Compound, Symmetry, Case, Functional, Remark, Result
zincblende InP, F4̄3m, "substitutional Ge on the P site (GeP), -1 charge state, 1 × 10²⁰ defects per cm³, at 300 K within the relaxation time approximation, excluding scattering by free carriers", HSE06 (partly with r2SCAN force constants) + T-matrix and Boltzmann transport, the same calculation in r2SCAN missed its lab check on dopants that give free carriers; the defect's scattering is probably a little low, upper cutoff frequency for 50% of the cumulative phonon thermal conductivity 1.4 THz; MFP at the 50% point of the phonon thermal conductivity accumulation function 450 nm
polar o-Hf₀.₅Zr₀.₅O₂ co-doped on the cation sublattice with La (12.5%) and Nb (12.5%), -, "stress-free, one Hf₁₂Zr₁₂La₄Nb₄O₆₄ SQS, monodomain, 1 = long axis, 3 = polarization direction with fluorite as the nonpolar reference", PBEsol, "not checked against measurements; uncertain, as one strain is very soft; linear only in small strains", piezoelectric charge constant d33 -19.4 pm/V; piezoelectric charge constant d31 -28.6 pm/V; piezoelectric charge constant d32 3.2 pm/V; piezoelectric charge constant d15 -3.9 pm/V; piezoelectric charge constant d24 22.2 pm/V
a 4-atom Cu cluster on monolayer 1T-PtSe2, -, unreacted with the surface, HSE06+D3(BJ)//r2SCAN+rVV10, the same calculation in r2SCAN+rVV10 missed its lab check, energy of the heaped or upright form less the flat-lying form 0.11 eV
"a single Mo adatom at a close-packed step, with Ru in every second site of its edge, of Mo(110)", -, -, transition-state theory on PBEsol with r2SCAN+rVV10's prefactor, the same calculation in r2SCAN+rVV10 missed its lab check on barriers; the added element's arrangement is assumed, single-path rate of adatom descent at the step via the hopping mechanism at 25 °C 2.3e-08 s⁻¹; single-path rate of adatom descent at the step via the hopping mechanism at 100 °C 0.00024 s⁻¹; single-path rate of adatom descent at the step via the hopping mechanism at 250 °C 9.3 s⁻¹; single-path rate of adatom descent at the step via the hopping mechanism at 400 °C 3200 s⁻¹
reaction Ru(acac)3* → Ru(acac)2* + acac* on Al-terminated RuAl(100) precovered with 1.2 acac per nm², -, "1.61 nm² cell, acac: acetylacetonate", rev-vdW-DF2, "this method missed its lab check on clean surfaces' barriers; the path may rise further; only an estimate, as no saddle converged", forward activation barrier from the adsorbed reactant 0.03 eV
gaseous WPhCl5⁺, -, "doublet, cation of: pentachloro(phenyl)tungsten", ωB97X-D3(BJ), -, largest chlorine–tungsten–chlorine bond angle 174 °
CuAu-ordered GaAlAs2, P-4m2, "F on As's site, an ordered alloy", r2SCAN with HSE06 band edges, -, transition level ε(0/+2) measured from the VBM 0.66 eV; transition level ε(0/+2) measured down from the CBM 1.18 eV; transition level ε(-2/0) measured from the VBM 1.48 eV; transition level ε(-2/0) measured down from the CBM 0.36 eV
the first intermediate in the aqueous cleavage of the Zr-O bond of ZrF3-OZr(OH)3 (a cluster model of ZrO2) by H2O2 (keeping its O-O bond), -, "3 further explicit waters, etchant at 1 mol/L, a path on which the metal first binds the new group; at this point: with the bond whole and a new group other than water on the metal", ωB97M-V/SMD//B3LYP-D4, -, Zr–O(leaving group) Wiberg bond index 0.54; IAO partial charge of the central Zr 1.90 e; leaving O atom charge (IAO) -0.83 e
(2×1) oxygen-covered W(110) surface (½ ML in threefold sites), -, "reaction aniline → NHPh* + H* (by N-H scission, on the surface's metal atoms), in-plane cell area 1.13 nm², pressure of the gas 10 Pa", transition-state theory on r2SCAN+rVV10, this method missed its lab check on sticking probabilities; assumes that the H is carried off; with estimated vibrations, "log10(r_net / s⁻¹) per site at 150 °C, competing reactions neglected 1.7; log10(r_net / s⁻¹) per site at 250 °C, competing reactions neglected 2.0; log10(r_net / s⁻¹) per site at 350 °C, competing reactions neglected 1.5; log10(r_net / s⁻¹) per site at 450 °C, competing reactions neglected 1.2"
unpassivated β-Si₃N₄ (101̄0) surface, -, "etch step *NH + HBr(g) → Br (on 1 Si) + *NH-H (HBr splitting its H-Br bond; once the site has reacted with 1 HBr), 1.32 nm² surface cell", rev-vdW-DF2//r2SCAN+rVV10, not checked against measurements; a barrierless path may exist; other bonds change too, reverse activation barrier 3.39 eV
amorphous indium gallium zinc oxide with an atomic ratio of In:Ga:Zn = 1:2:1, -, "O atom (bonded to 2 In and 1 Ga; 2.85 Å from the defect) at an O vacancy holding one H (charge -1; as H on metal; the missing O was bonded to 3 In and 1 Ga; nearest metals Ga at 2.3 Å, In at 2.3 Å, In at 2.4 Å, In at 2.5 Å and Zn at 3.1 Å)", HSE06 on r2SCAN geometries, "such values missed their lab check; a learned potential made the glass; it may ionize in a larger cell; metals trap two of the electrons, and in HSE06 such forms are almost never as stable as charge +1; includes a lasting rearrangement of the glass", ¹⁷O C_Q -5.13 MHz
rutile SnO₂, P4₂/mnm, substitutional vanadium on the Sn site, r2SCAN with HSE06 band edges, this method missed its lab check, max. stable charge state q 1 e; lowest stable net charge 0.00 e
C_i at the asymmetric Σ17 61.9° (1 5̄ 5)/(7̄ 1̄ 1) GB in fluorite CoSi₂, -, "ML-potential energy ranking 3 of 107 (1 = lowest energy), solute loading 0.99 atoms per nm²", r2SCAN, may depend on the cell's size, closest C-Si approach 1.83 angstrom; volume of the C solute's Voronoi cell 10.9 Å3
gas-phase reaction Hf(NEtMe)4 → Hf(NHMe)(NEtMe)3 + C2H4, -, -, transition-state theory on ωB97M-V//PBE0-D3(BJ), not checked against measurements, "log10 of the first-order rate coefficient at the high-pressure limit, in s⁻¹, at 200 °C -17.8; log10 of the first-order rate coefficient at the high-pressure limit, in s⁻¹, at 300 °C -12.4; log10 of the first-order rate coefficient at the high-pressure limit, in s⁻¹, at 400 °C -8.6"
gas-phase reaction SnCl3(SH) → SnCl3 + SH, -, -, a collision-limit estimate on ωB97M(2)//PBE0-D3(BJ), not checked against measurements, log10 of the upper-bound first-order rate constant (s⁻¹) in the high-pressure limit at 200 °C -14.3; log10 of the upper-bound first-order rate constant (s⁻¹) in the high-pressure limit at 300 °C -8.7; log10 of the upper-bound first-order rate constant (s⁻¹) in the high-pressure limit at 400 °C -4.9
"first transition state in the aqueous cleavage of the Zn-O bond of Zn(OH)(H2O)2-OIn(OH)2(H2O) (a cluster model of an oxide of In, Ga, Zn or Sn, such as IGZO or ITO) by H2O2 (keeping its O-O bond)", -, "3 further explicit waters, etchant at 1 mol/L, a path on which the metal first binds the new group; at this point: Zn-O forms and 2 H transfers", B3LYP-D4/C-PCM, -, length of the Zn–O bond to the leaving group 1.981 angstrom; magnitude of the imaginary frequency ν‡ 1032 cm-1; Zn-O distance (forming bond) 2.293 angstrom; angle between the forming bond and the leaving-group bond 91 °
bare (001) surface of C54-TiSi₂, -, "C atom (bonded to H and 2 C; one of 4 alike) of intact adsorbed CoCp2, areal coverage of 0.64 per square nanometer", r2SCAN on r2SCAN+rVV10 geometries, "the thin slab distorts; the surface is metastable, as it has a lower form; partly dissociated, with a bond stretched by over 18%; a charge-transfer final state, so the main line may lie higher", "final-state partial charge on C from Bader analysis, including the charge of the core hole -1.24 e; screening electrons gained by the adsorbate with the core hole (Bader count, which overstates charge transfer) 0.72"
the gas-phase dissociative ionization e⁻ + FeBr2(CO)2 → FeBr2(CO) + CO⁺ + 2 e⁻, -, -, ωB97M-V//ωB97X-D3(BJ), not checked against measurements, thermochemical threshold at 0 K 14.73 eV
SiI2N(C(CH3)(NCH3))(CH3) adsorbed on Co/Si-terminated CoSi(100), -, -, rev-vdW-DF2, -, r(C–C) within the adsorbate 1.50 angstrom; r(N–Si) within the adsorbate 1.94 angstrom; longest silicon-iodine bond length in the adsorbate 2.78 angstrom
Si dangling bond (O_3≡Si•) near the nitrided SiO₂/Si(001) interface, -, "a-SiO₂ side of interface 1, d = 5.9 Å", TASK, one site in one model; one charge is only metastable; the same calculation in HSE06 missed its lab check, thermodynamic charge-state transition energy (+1/0) from the top of the silicon valence band -0.12 eV; thermodynamic charge-state transition energy (0/-1) from the top of the silicon valence band 1.85 eV
"initially bare diamond(100), with symmetric dimers (2×1), after adsorbing 11.9 F per nm²", -, "reaction F(g) → F(surface), 1.01 nm² cell", rev-vdW-DF2//r2SCAN+rVV10, r2SCAN+rVV10 missed its lab check on metals; r2SCAN+rVV10's magnetism here may be an artefact, "avg. reaction energy, zero to current coverage -4.82 eV"
SiC, F4̄3m, "S on C's site at the coherent twin boundary on (111), twinned by rotation, not reflection, net charge 0", PBEsol on r2SCAN geometries, not checked against measurements; the reference site may not be converged; the charge may not stay on the guest, "ΔE_seg (site adjacent to the fault plane, nearest position, negative = segregation favored) 0.418 eV; E_seg at the most stable site near the fault, negative for binding 0.163 eV"
monoclinic HfO₂, P2₁/c, substitutional Li on the Hf site (LiHf), DD-RSH-CAM, -, "shortest Li–O separation, defect charge -3 1.93 angstrom; displacement of Li from the lattice site in charge state -3 0.25 angstrom"
"TiO₂:Y (rutile, 2 Y_Ti + 1 V_O in 8 f.u.)", -, "film orientation: (101), in-plane lattice: clamped to IrO₂, space group: P1, configuration: lowest in energy found, axes: ideal rutile cell", PBEsol, not checked against measurements; the rutile cell is partly reconstructed; undoped rutile TiO2 comes out much too soft; includes local shifts around the defects, mean polar off-centring of titanium along the a axis 0.083 angstrom; mean Ti polar displacement along the b axis 0.138 angstrom; average c-axis polar displacement of titanium atoms 0.049 angstrom
As2Se3, C2/m, "Ru on As's site, on the 4i site with 6 Se neighbours at a mean 2.68 Å", DD-RSH-CAM, may be too deep; this method missed its lab check on levels, "ZPL position for hole capture by a center of charge -1 0.57 eV; lattice relaxation energy for hole capture by the -1 charge state 0.12 eV; photoluminescence peak energy for radiative recombination of a valence-band hole with the defect in charge state -1 0.45 eV; PL FWHM (300 K, hole capture, initial charge -1) 0.19 eV"
hawleyite (CdS), -, substitutional As on the Cd site (AsCd), r2SCAN with HSE06 band edges, a charge may not be stable; such peaks were too low in GaN, luminescence band maximum for radiative capture of an electron by the defect with charge +2 1.33 eV
GeH₃⁺ formation from gas-phase GeH₃I (e⁻ + GeH₃I → GeH₃⁺ + I + 2e⁻), -, -, CCSD(T)//ωB97X-D3(BJ), not checked against measurements, thermochemical threshold at 0 K 10.76 eV
Σ25 (430)[001] symmetric tilt grain boundary in fluorite NiSi2, -, -, r2SCAN, not checked against measurements, grain boundary energy 0.871 J/m^2; ΔV/A 0.16 angstrom
second transition state in the aqueous cleavage of the Si-N bond of Si(OH)3-NHSiH3 (a cluster model of silicon nitride) by HF with H3PO4, -, "3 further explicit waters, etchant at 1 mol/L, its parts already together, associative path; at this point: Si-N breaks", ωB97M-V/SMD//B3LYP-D4, -, Si–N(leaving group) Wiberg bond index 0.17; IAO partial charge of the central Si 1.96 e; leaving N atom charge (IAO) -1.00 e
"InGaZnO₄ (amorphous, quench rate = 270 K/ps)", -, "O atom (neighbours Ga at 1.89 Å (which has 4 O), Zn at 1.92 Å (4 O), Zn at 2.12 Å (4 O), In at 2.29 Å (4 O); 3.18 Å from the defect) at an O vacancy (charge +1; the missing O was bonded to 2 In and 1 Zn; nearest metals Zn at 1.9 Å, In at 2.2 Å, In at 2.5 Å, Zn at 2.8 Å and Zn at 3.1 Å)", HSE06 on r2SCAN geometries, not checked against measurements; a learned potential made the glass; this form is never the stable one in HSE06, contact hyperfine parameter for O-17 -89.0 MHz; principal ¹⁷O hyperfine coupling constant of smallest magnitude -76.0 MHz; intermediate-magnitude ¹⁷O A-tensor principal component -76.0 MHz; ¹⁷O hyperfine principal value (largest in magnitude) -114 MHz
gas-phase reaction Al(dmap)(CH3)2 → Al(CH3NCH2CH(CH3)O)(CH3)2 + CH3, -, dmap: 1-dimethylamino-2-propoxide, a collision-limit estimate on r2SCAN-D4//PBE0-D3(BJ) with Lindemann falloff, not checked against measurements, decadic logarithm of the maximum rate coefficient in s⁻¹ at 300 °C in 100 Pa of N₂ -5.7
amorphous indium gallium zinc oxide with an atomic ratio of In:Ga:Zn = 3:1:2, -, "O atom (bonded to 2 In and 2 Ga; 3.81 Å from the defect) at an O vacancy holding one H (charge +1; as H on metal; the missing O was bonded to 4 In; nearest metals In at 2.1 Å, In at 2.3 Å, In at 2.3 Å, In at 2.5 Å and Ga at 3.5 Å)", LAK on r2SCAN geometries, such values missed their lab check; a learned potential made the glass, ¹⁷O C_Q 3.54 MHz